First-principles data

Crystal	Space group	Functional	Mean atomic volume [Å^3/atom]
Ga1 K1 Te2	I$\bar{4}$2d	HSE06+D3	33.3